Calculated properties

Ba$_3$Ni$_2$Ge$_2$H$_3$F (space group Imm2) | r2SCAN, from the Fermi surface | average plasma frequency: 2.90 eV